crystal, space group, theory, result
AgHgPTe4, Pc, SevenNet-l3i5+D3(BJ) (machine-learned potential), shear modulus (Hill average) 7.70 GPa; Young's modulus (Hill average) 21.48 GPa; Poisson's ratio (Hill average) 0.395; longitudinal speed of sound in a polycrystal 2.540 km/s; transverse speed of sound in a polycrystal 1.059 km/s; elastic Debye temperature 115.6 K
PbSnSeTe, "P2_1/m, no. 11", r2SCAN meta-GGA, volume 30.9 Å³ per atom